Computed values

* Hf2Sn2S7Se in Pm, Bi substituting for Sn (next to 4 S and 2 Se), 1 in 4: SOGGA11 computed gap between filled and empty levels 0.000 eV
* Y2NiZn in Fm-3m, (110) surface, 12.1 Å film: r²SCAN mean distance to the nearest neighbour 2.839 Å, distance between the film's outermost nuclei 9.920 Å, shortest distance between two atoms 2.659 Å
* Pt5Zn6 in Immm: HSE06 density of states within about 0.4 eV of the Fermi level 0.182 states/eV per atom
* IrSnSe(010) slab in P2₁/c, no. 14, 9.5 Å thick film: mTASK (remark: doubtful: so small a gap may close between the k-points) computed band gap 0.03 eV
* ScCu₃Ga₂(101̄0) slab in P6₃/mmc, no. 194, 3.6 Å thick film: HISS computed band gap 0.00 eV
* Sc₆CN₂, thin (100)-oriented layer, thickness t ≈ 14 Å (ordered-cell indices), Al substitution at the outermost Sc sites: r²SCAN density of states within about 0.2 eV of the Fermi level 0.448 states/eV per atom
* Pd₃CuSe₆ in R3, no. 146, nickel-for-palladium substitution (Ni_Pd) (site 1 of 3), sublattice concentration 1/12: HSEsol density of states within about 0.4 eV of the Fermi level 0.304 states/eV per atom
* TiV₅(110) slab in C2/m, no. 12, 10.9 Å thick film: HSE06 density of states within about 0.2 eV of the Fermi level 0.894 states/eV per atom